Simulation summary

rock-salt VC in Fm-3m, neutral V vacancy, 32-atom cell by GGA-PBEsol => DOS near E_F (about ±0.4 eV) 0.489 states/eV per atom
NbNiSi in F-43m, neutral Nb-on-Ni antisite, 24-atom cell, from the pure elements by PW91 => formation energy E_f 2.22 eV
monoclinic ordered In0.5Al0.5Se in Cm, No. 8, v_Se^{0} center (site 1 of 6), pure-element reservoirs, 36-atom supercell by PET-OMat-S+D3(BJ) (machine-learned potential) => formation energy E_f 2.59 eV
chalcopyrite CuGaS2 in I-42d, Pb substituting for Cu, 1 in 8 by GGA-PBEsol (remark: doubtful) => substitution energy 2.67 eV
cubic Mo in Im-3m, No. 229, W_Mo center, substituted fraction x = 1/32 by GGA-PBEsol => substitution energy -0.01 eV
C54 TiSi2 in Fddd, No. 70, Ta_Ti center, substituted fraction x = 1/12 by GGA-PBE => substitution energy 0.17 eV
rhombohedral N4 Sc1 Ti3 in R-3m, No. 166 by GGA-PBEsol => unit cell dimension a 3.012 Å, unit-cell parameter c 29.56 Å
Fe1 Mn1, slab model of the (101) surface, film thickness ~8 Å, {111}-oriented with respect to the parent cubic axes, Pd in place of the outermost Mn by GGA-PBE (remark: doubtful) => electron spin polarization in an energy window around E_F -19.81 %, largest on-site spin moment 2.280 Bohr magnetons